DFT results

Formula	Symmetry	Case	Theory	Highest spin magnetic moment among all atomic sites [Bohr magnetons]	experimental value
CdCl2-type CoCl2	R-3m	-	MS2	2.544	ordered moment 3.1 μB (rhombohedral, for Co, neutron diffraction)
Al3N2P	Imm2	neutral phosphorus-site vacancy, calculated in a cell of 30 atoms	PBE	0.040	-
wolframite-type MnMoO4	P2/c	-	RPBE+U	4.528	-
Ge3Si	P3m1	neutral Ge vacancy (site 6 of 9), 48-atom cell	LDA	0.000	-